Calculated properties

Compound  Space group  experiment  Method  Result
cubic CaRuO3  Pm-3m  -  PBE  density ρ 5.215 g/cm3; average nearest-neighbour interatomic distance 2.122 angstrom; cell length a 3.920 angstrom; average nearest-neighbor distance at the 12-coordinate Ca site 2.772 angstrom
orthorhombic ordered InP0.5As0.5  Ima2, orthorhombic  -  r²SCAN  density ρ 5.143 g/cm3; average nearest-neighbour interatomic distance 2.582 angstrom; cell length a 8.493 angstrom; b 8.496 angstrom; unit-cell parameter c 12.01 angstrom
tetragonal TaSbO5  I4mm, tetragonal  -  PBE  density ρ 4.825 g/cm3; average nearest-neighbour interatomic distance 1.908 angstrom; cell length a 5.323 angstrom; unit-cell parameter c 9.296 angstrom; average nearest-neighbor distance at the 5-coordinate Sb site 1.925 angstrom
rock-salt InN  Fm-3m  InN (wurtzite, P63mc): density 6.88 g/cm³ (300 K)  PBEsol  density ρ 8.509 g/cm3; average nearest-neighbour interatomic distance 2.325 angstrom; cell length a 4.650 angstrom; average nearest-neighbor distance at the 6-coordinate N site 2.325 angstrom